First-principles data

Q: What does rev-vdW-DF2 give for the reaction Ni(tmeda)Cl2* + O* → Ni(CH3N(CH3)CH2CHN(CH3)CH3)Cl2* + OH* on Ni(111) (tmeda: tetramethylethylenediamine) (remark: this method puts whole depositions too far uphill)?
A: The reaction energy E_rxn, non-interacting separate adsorbates is -0.56 eV.

Q: What does harmonic transition-state theory on rev-vdW-DF2 give for the reaction MoH2Cp2* → MoH2(cyclo[CCHCHCHCH])(Cp)* + H* on Si-terminated tetragonal MoSi2(112) precovered with 7.3 H per nm² (supercell area of 1.65 nm²) (remark: this method missed its lab check on clean surfaces' barriers; may be too fast, as any rise to the separated fragments isn't counted)?
A: The log10 of the reactive sticking probability at 300 °C, assuming no blocking by the layer is -2.3.

Task: estimate the rev-vdW-DF2 result for CH2CHCH* → CHCHCH* + H* on Al/Cu-terminated θ-CuAl2(101) (remark: the surface itself rearranges).
Answer: C-H separation at the saddle point for the dissociating bond 1.72 Å, imaginary frequency of the transition state (magnitude, rigid slab) 1030 cm^-1, transition-state net Bader charge of the adsorbate -1.64 e and ZPVE correction to the forward barrier height -0.16 eV

Q: What does G0W0@ωB97X-D3(BJ)//ωB97X-D3(BJ) give for gaseous Hf(OH)3 (name: trihydroxohafnium) (remark: not checked against measurements)?
A: The vertical ionization energy from occupied level 1 (counted from the HOMO, degenerate levels as one) is 6.4 eV, the vertical ionization energy from occupied level 2 (counted from the HOMO, degenerate levels as one) is 11.5 eV, the vertical ionization energy from occupied level 3 (counted from the HOMO, degenerate levels as one) is 12.1 eV, the vertical ionization energy from occupied level 4 (counted from the HOMO, degenerate levels as one) is 16.5 eV, the vertical ionization energy from occupied level 5 (counted from the HOMO, degenerate levels as one) is 17.4 eV and the vertical ionization energy from occupied level 6 (counted from the HOMO, degenerate levels as one) is 29.8 eV.

Q: What does HSE06 give for an O vacancy with added NH near the interface of monoclinic HfO2(001) on amorphous SiO2 (interface 1, 0.7 Å deep in the monoclinic HfO2) (remark: one site in one model; the passivant doesn't stay bonded at the defect; this method missed its lab check)?
A: The Fermi-contact term A_iso for N-14, atom of highest spin density, q = +5 is 7.8 MHz.

Task: estimate the r2SCAN ΔSCF on r2SCAN+rVV10 geometries result for a surface Ir atom (bonded to 9 Ir, and to Ru of the adsorbate; 0.1 Å above the adsorbate-free surface's top heavy atom) beside the adsorbed product of the step RuO4 → RuO3* + O* on bare Ir(111) slab (surface concentration Γ = 0.98 nm⁻²) (remark: its lab check passed, but had no case like this; the product may have lower forms).
Answer: Ir 4f7/2 binding energy (referenced to the Fermi level, calibrated to one measured line) 60.55 eV, ΔE_B(Ir 4f7/2) relative to the substrate line -0.26 eV, ΔBE_initial(Ir 4f7/2) vs. substrate peak -0.32 eV and Ir 4f7/2 final-state shift vs. the substrate line 0.06 eV

Task: estimate the r²SCAN result for an O atom (bonded to 3 In and 1 Zn at 2.04 to 2.29 Å) in non-crystalline In-Zn oxide of metal composition In:Zn = 1:2 (undefected host, quenched structure no. 3) (remark: such values missed their lab check; a learned potential made the glass).
Answer: electric quadrupole coupling constant C_Q of the O-17 nucleus 2.61 MHz and EFG asymmetry parameter η 0.74

Task: estimate the ωB97M-V//r2SCAN+rVV10 result for the etch reaction LaCl3(s) + 3 H(Me2amd)(g) → La(Me2amd)3(g) + 3 HCl(g) (Me2amd = N,N'-dimethylacetamidinate) of solid LaCl3 (P63/m) (remark: only r2SCAN+rVV10 has a lab check's verdict).
Answer: ΔE_overall per atom removed 5.32 eV

Q: What does HSE06 on r2SCAN geometries give for an In atom (bonded to 6 O; 3.02 Å from the defect) at an O vacancy (charge 0; the missing O was bonded to 1 In and 2 Ga; nearest metals Ga at 1.5 Å, In at 2.1 Å, Ga at 2.1 Å, In at 3.0 Å and In at 3.5 Å) in amorphous In-Ga oxide (In:Ga = 2:1) (remark: such values missed their lab check, which had only other elements; a learned potential made the glass)?
A: The QCC C_Q for In-115 is -230 MHz.

Task: estimate the PBEsol ΔSCF on HSE06 geometries result for an Al atom (bonded to 4 O at 1.71 to 1.84 Å; 2.7 Å from the defect's centre; 0.2 Å into the amorphous In3GaZn2O8 from the interface) at an O vacancy (charge +2; 1.2 Å into the amorphous Al2O3 from the interface) in a stack of amorphous Al2O3 on amorphous In3GaZn2O8 (remark: atoms' shifts narrowly missed their lab check; one small model of the interface; includes a wider rearrangement of the stack; the frozen core made Al's shifts 12% off in test molecules; includes this model's interface dipole).
Answer: core-level shift (CLS) of Al 2p from its mean binding energy inside the pristine (defect-free) amorphous Al2O3 -0.13 eV, initial-state term of the Al 2p XPS chemical shift, measured from the mean peak position within the amorphous Al2O3 layer of the model without the defect -0.01 eV and Al 2p binding energy shift arising from final-state effects, relative to the average line inside the amorphous Al2O3 in the absence of the defect -0.12 eV

Task: estimate the r2SCAN ΔSCF on r2SCAN+rVV10 geometries result for a surface O atom (bonded to 2 Ti, and to Hf of the adsorbate; 1.1 Å below the adsorbate-free surface's top heavy atom) beside intact adsorbed HfCl4 on hydroxylated anatase TiO2(001) at a terminal OH coverage of 4.7 nm⁻² (surface concentration Γ = 0.78 nm⁻²) (remark: its lab check passed, but had no case like this; the real surface's full reconstruction is left out).
Answer: binding energy E_b of the oxygen 1s level with respect to the vacuum level of the surface without adsorbates (calibrated to one measured line) 535.87 eV, ΔE_B(O 1s) relative to the substrate line 0.22 eV, ΔBE_initial(O 1s) vs. substrate peak 0.02 eV and O 1s final-state shift vs. the substrate line 0.20 eV

Task: estimate the rev-vdW-DF2 result for the surface step N2H4* + I* → NH2NH* + HI* on an Mo(110) slab carrying 5.3 preadsorbed I atoms per nm² (supercell area of 1.12 nm²) (remark: not checked against measurements; the layer rearranges into a higher form than its reference, and a lower one may exist).
Answer: reaction energy E_rxn, non-interacting separate adsorbates 0.79 eV

Task: estimate the PBEsol result for cubic ZnTe (No. 216) (fully relaxed (111)[-1-12] shear deformation) (remark: not checked against measurements).
Answer: engineering shear strain at peak shear stress 35 %

Q: What does ωB97M-V/SMD//B3LYP-D4 give for the first transition state in the aqueous cleavage of the Si-O bond of Si(OH)3-OGe(OH)3 (a cluster model of SiGe's oxide) by two HF (3 further explicit waters, etchant at 1 mol/L, its parts already together, associative path; at this point: Si-F forms)?
A: The Wiberg bond index (WBI) for the Si-O bond to the departing group is 0.71, the intrinsic atomic orbital partial charge on the central silicon atom is 1.91 e, the IAO charge on the leaving O is -0.97 e and the Si-F WBO (bond being formed) is 0.23.

Q: What does r²SCAN give for the v_Al-N_i associate in tetragonal Al3Nb (No. 139) (V_Al at Wyckoff 4d, D0₂₂ (Al3Ti-type))?
A: The relaxation volume V_rel calculated with a supercell of 256 lattice sites is 3.8 Å^3, the minimum interatomic distance between the defect atom and Al is 1.91 Å, the N–vacancy-centre distance is 2.27 Å and the Bader charge on the N point-defect atom is -2.35 e.

Q: What does r2SCAN molecular dynamics give for the recoil ejection of F from the surface of (-111) surface of monoclinic ZrO2, originally clean, then F-substituted (O replaced by 2 F, 0.8 per nm²) (F bonded to 2 Zr atoms of the slab and 0.18 Å lower than the highest atom, initial velocity along the outward normal, 1.33 nm² supercell, T = 0 K) (remark: not checked against measurements; the fragment may still share charge with the slab where its flight was stopped)?
A: The est. post-escape outward K.E. of F (recoil energy 8.194 eV) is 0.04 eV.

Task: estimate the DD-PBE0 on HSE06 geometries result for the O_i-Sn_Hf associate in monoclinic HfO2 (charge -1, spin 1/2, about C1 symmetry, nucleus: O with 3 Hf at 2.04 to 2.10 Å, 4.45 Å from the atom with the most spin) (remark: this charge is never the stable one).
Answer: isotropic hyperfine interaction with the oxygen-17 nucleus -4.84 MHz, uniaxial hyperfine constant b of the oxygen-17 nucleus (A∥ = a + 2b) -3.04 MHz, ¹⁷O quadrupolar coupling constant C_Q -0.80 MHz and atomic spin population (Voronoi partitioning) 0.017 electrons

Task: estimate the r2SCAN+rVV10 result for the As_i defect in cubic ordered Mg0.75Cd0.25Te (No. 215) (ordered phase of the alloy).
Answer: nearest-neighbour As–Cd distance, charge state +1 2.56 Å, nearest-neighbour As–Te distance, charge state 0 2.54 Å and nearest-neighbour As–Cd distance, charge state -1 2.55 Å

Q: What does r2SCAN with half a core hole give for an O atom (of a hydroxyl; neighbours Ga at 2.07 Å (which has 5 O), In at 2.24 Å (6 O), In at 2.26 Å (6 O); H at 0.978 Å; 0.98 Å from the defect) at interstitial H (charge +1; as a hydroxyl; nearest metals In at 2.4 Å, Ga at 2.5 Å, In at 2.6 Å, Ga at 3.0 Å and Ga at 3.4 Å) in non-crystalline In-Ga oxide of metal composition In:Ga = 1:5 (1 eV smearing, energy calibration from the experimental ZnO peak position) (remark: such values missed their lab check; a learned potential made the glass)?
A: The oxygen K-edge XAS onset (0.25 Mb cross-section threshold) is 533.87 eV, the centre of gravity of the oxygen K-edge X-ray absorption spectrum over 528–548 eV is 540.27 eV, the position of the 1st of 4 absorption peaks at the O K edge is 535.9 eV, the absorption peak position E_peak at the O K edge (peak 2 of 4) is 537.5 eV, the O K-edge absorption peak energy (3rd of 4 peaks) is 539.6 eV and the position of the 4th of 4 absorption peaks at the O K edge is 542.0 eV.

Task: estimate the LC-ωPBE result for the •C≡Si3 defect near the interface of SiO2 on polar-face 4H-SiC in model 3 (0.7 Å into the 4H-SiC from interface 2, the C face, (000-1), of 4H-SiC against SiO2, total charge 0, reaction: C• + H2 → C-H + H) (remark: one path at one site in one model; the same calculation in HSE06 missed its lab check).
Answer: activation barrier in the forward direction 0.36 eV and back-reaction barrier, E_b,rev 0.39 eV

Q: What does rev-vdW-DF2 give for the surface reaction TiI4* → TiI3* + I* on the silicon-terminated (111) face of C54-phase TiSi2 at an initial CH3 coverage of 8.8 per nm² (supercell area of 1.36 nm²) (remark: this method missed its lab check on clean surfaces' barriers; the surface itself rearranges; the layer rearranges into a higher form than its reference, and a lower one may exist; may include a further rebuilding of the surface)?
A: The barrier height from the adsorbed reactant to the transition state is 1.40 eV and the E_a,app (from the gas-phase reactant) is 0.78 eV.

Task: estimate the LDA result for monoclinic P21/c ZrO2 co-doped with Y (6.25%) and Mo (3.12%) on the cation sublattice (zero external stress, random alloy modelled by one Zr29Y2MoO64 SQS) (remark: not checked against measurements).
Answer: one third of the trace of the optical dielectric tensor 5.39

Q: What does LAK with a full core hole on r2SCAN geometries give for an O atom (neighbours Zn at 1.91 Å (which has 4 O), Zn at 1.92 Å (4 O), Zn at 2.10 Å (5 O), In at 2.18 Å (6 O)) in non-crystalline In-Zn oxide of metal composition In:Zn = 1:5 (defect-free quenched configuration #4, spectral broadening 1 eV, measured ZnO peak used as the energy calibration standard) (remark: not checked against measurements; a learned potential made the glass)?
A: The absolute height of the 1st of 3 peaks in the oxygen K-edge absorption spectrum is 1.09 Mb, the oxygen K-edge photoabsorption cross section at peak 2 of 3 is 0.52 Mb and the photoabsorption cross-section σ at the 3rd of 3 O K-edge peaks is 0.46 Mb.

Q: What does r²SCAN give for interstitial Cd in amorphous Si3N4 (for q = +2, averaged over cells with only the lowest-energy site of each counted) (remark: this method missed its lab check; a learned potential made the glass; the guest binds to a flaw of the glass in some cells)?
A: The first-neighbour distance of the Cd atom is 2.12 Å.